DFT results

Crystal, Space group, System, observed, Theory, Remark, Result
TiTaCo6, P4/mmm, +1.5% biaxial strain in the (100) plane, -, GGA-PBEsol, -, density of states within about 0.2 eV of the Fermi level 1.120 states/eV per atom; spin polarisation near the Fermi level -66.16 %; largest spin moment on one atom 0.999 μB
Ta2WGe6, "C222, no. 21", uniaxial strain ε = -3% along [100], -, WC+SOC, -, density of states within about 0.2 eV of the Fermi level 0.321 states/eV per atom
EuAgBi, "P63/mmc, no. 194", "(0001)-plane biaxial strain: +3%, cell clamped out of plane", -, GGA-PBEsol, doubtful, density of states within about 0.2 eV of the Fermi level 0.816 states/eV per atom; spin polarisation near the Fermi level 84.75 %
V4CN3, "P3m1, no. 156", uniaxial strain ε = -1.5% along [11-20], -, LAK, -, density of states within about 0.2 eV of the Fermi level 0.606 states/eV per atom
GeAs2CTe5, P3m1, -, -, DFT-LDA, doubtful, density of states within about 0.2 eV of the Fermi level 0.158 states/eV per atom
IrNi3, "R-3m, no. 166", -, -, DFT-LDA, -, density of states within about 0.2 eV of the Fermi level 1.915 states/eV per atom; mean Fermi velocity 2.216 10⁵ m/s; spin polarisation near the Fermi level -38.31 %; largest spin moment on one atom 0.610 μB
Co3NiGeSi3, "R3, no. 146", -, -, PW91, -, density of states within about 0.2 eV of the Fermi level 0.408 states/eV per atom
CuCo2Ni, Pmm2, +3.38% shear strain between [100] and [001], -, GGA-PBEsol, -, density of states within about 0.2 eV of the Fermi level 1.097 states/eV per atom; mean Fermi velocity 2.527 10⁵ m/s; spin polarisation near the Fermi level -70.93 %; largest spin moment on one atom 1.676 μB
Heusler TiCo2Mn, -, applied [110]–[001] shear of +1.2%, -, GGA-PBE, -, density of states within about 0.2 eV of the Fermi level 0.486 states/eV per atom; mean Fermi velocity 2.985 10⁵ m/s; spin polarisation near the Fermi level 59.75 %; largest spin moment on one atom 3.114 μB; energy relative to the unstrained cell 0.595 meV/atom; shear stress 1.254 GPa
B20 MnSi, "P213, no. 198", -, "ordered moment = 0.4 μB (B20, for Mn, approximate, low-temperature helical phase)", PW91, -, density of states within about 0.2 eV of the Fermi level 0.650 states/eV per atom; spin polarisation near the Fermi level -41.52 %; largest spin moment on one atom 0.933 μB
hexagonal close-packed Zn, -, under biaxial strain of +2.25% in the (11-20) plane, -, r²SCAN, -, "density of states within about 0.2 eV of the Fermi level 0.188 states/eV per atom; mean Fermi velocity 14.26 10⁵ m/s; mean in-plane stress, positive in tension 3.873 GPa"
PdNi3Ge2Si2, "Pm, no. 6", -, -, MS2, -, density of states within about 0.2 eV of the Fermi level 0.265 states/eV per atom